Computed values

CsTmBeSe3 (space group P21/m) | r2SCAN+rVV10 | b-axis hole effective mass: 0.26 mₑ | effective mass of holes in the a direction: 4.1 mₑ